| Compound | Space group | Case | Method | Result |
|---|---|---|---|---|
| scandium nickel phosphide (Sc3Ni4P4) | Immm, orthorhombic | - | r²SCAN | ρλ product along the least favorable axis 46.6 ×10⁻¹⁶ Ω m² |
| titanium niobium germanide (Ti2NbGe2) | P4/mbm, tetragonal | - | r²SCAN | enthalpy of formation -0.68 eV/atom |
| iron nickel germanide (Fe6NiGe6) | Immm, orthorhombic | - | r²SCAN | plasma energy 1.95 eV; root-mean-square Fermi velocity 2.01 ×10⁵ m/s; product of resistivity and mean free path 28.8 ×10⁻¹⁶ Ω m²; lowest Drude plasma frequency 1.51 eV; ħω_p (max) 2.25 eV; resistivity × MFP along the best axis 20.5 ×10⁻¹⁶ Ω m² |
| yttrium iridium telluride (Y7Ir2Te2) | Imm2, orthorhombic | - | r²SCAN | elastic stiffness constant C44 25.6 GPa; elastic stiffness constant C55 37.7 GPa; elastic stiffness constant C66 44.1 GPa |
| Ta4NiP | I422 | - | r²SCAN | ε_2^inter(0.5 eV) 37; ε_2^inter(0.75 eV) 46; ε_2^inter(1 eV) 40; ε_2^inter(1.25 eV) 38; ε_2^inter(1.5 eV) 32; ε_2^inter(2 eV) 20 |
| La-Y-Ni-Cu compound LaYNiCu | Amm2, orthorhombic | - | r²SCAN | electric field gradient V_zz at La -4.34 ×10²¹ V/m²; η of the EFG at La 0.01; La quadrupolar coupling magnitude 21.6 MHz; highest La NQR frequency 4.63 MHz; electric field gradient V_zz at Y 2.63 ×10²¹ V/m²; η of the EFG at Y 0.02 |
| yttrium titanium iridium oxide (YTiIrO6) | C2/c, monoclinic | - | r²SCAN | enthalpy of formation -2.49 eV/atom |
| strontium lead manganese oxide (Sr2PbMnO6) | P2_1/c, monoclinic | - | r²SCAN+U | n(Pb 6s) per atom summed over filled states 0.9; centroid of the occupied Pb 6s PDOS (E_VBM = 0) -7.27 eV; n(Pb 6p) per atom summed over filled states 0.9; centroid of the occupied Pb 6p PDOS (E_VBM = 0) -3.52 eV; n(Mn 3d) per atom summed over filled states 4.8; centroid of the occupied Mn 3d PDOS (E_VBM = 0) -3.45 eV |
| strontium calcium palladium germanide (Sr2CaPd4Ge3) | P-4m2, tetragonal | - | r²SCAN | enthalpy of formation -0.73 eV/atom |
| Sc-Hf-Ir-Au compound ScHfIrAu | P4mm, tetragonal | - | r²SCAN | λ_dip (reflectance) 450 nm; reflectivity at the dip wavelength 28 % |
| La-Y-Ni compound LaYNi3 | Cmcm, orthorhombic | - | r²SCAN | electric field gradient V_zz at La -7.39 ×10²¹ V/m²; η of the EFG at La 0.03; La quadrupolar coupling magnitude 36.8 MHz; highest La NQR frequency 7.89 MHz; electric field gradient V_zz at Y -3.63 ×10²¹ V/m²; η of the EFG at Y 0.34 |
| ordered HfTe0.5Se1.5 | P-3m1, trigonal | - | r²SCAN+rVV10 shifted to the HSE06 gap | n_∞ 3.41; electronic contribution to the dielectric constant 11.6; refractive index n (λ = 589 nm) 4.11; birefringence in the long-wavelength limit 0.694; birefringence at 589 nm 1.254; optical absorption edge at 1 μm⁻¹ (direct transitions only) 0.73 eV |
| C12H14Cl4CuF2N2 | P2_1/c, monoclinic | - | r²SCAN+rVV10 | electric field gradient V_zz at N 2.46 ×10²¹ V/m²; η of the EFG at N 0.14; N quadrupolar coupling magnitude 1.21 MHz; highest N NQR frequency 0.954 MHz; electric field gradient V_zz at Cu -10.6 ×10²¹ V/m²; η of the EFG at Cu 0.06 |
| ordered Na1.5Li0.5TiO3 | C2/m, monoclinic | - | r²SCAN | conduction-band effective mass 3.60 m_e |
| potassium iron neptunium oxide (K2FeNp3O12) | P-1, triclinic | 237Np Mössbauer effect | r²SCAN | mean isomer shift δ with respect to NpAl2 -66 mm/s |
| V-Ni-Ru compound VNi2Ru | I-4m2, tetragonal | - | r²SCAN | n(V 3d) per atom summed over filled states 3.9; E_F-referenced center of mass of the occupied V 3d partial DOS -2.24 eV; n(Ni 3d) per atom summed over filled states 8.8; E_F-referenced center of mass of the occupied Ni 3d partial DOS -2.25 eV; n(Ru 4d) per atom summed over filled states 7.4; E_F-referenced center of mass of the occupied Ru 4d partial DOS -2.92 eV |